Simulation summary

With DFT (PBEsol), we obtain for Ru₃₆Si₂₄N₄₀ (amorphous) (rapidly cooled from the liquid state) (remark: some light atoms bonded to each other; its elements have begun to separate, so it may depend on the cell's size; not fully relaxed; a learned potential made the glass) a typical distance from Si to the nearest atom of the same element of 2.83 Å, a typical Si–Ru distance (closest Ru to each Si) of 2.43 Å, a typical Si–N distance (closest N to each Si) of 1.73 Å, a typical distance from Ru to the nearest atom of the same element of 2.60 Å, a typical Ru–N distance (closest N to each Ru) of 1.96 Å and a typical distance from N to the nearest atom of the same element of 2.67 Å.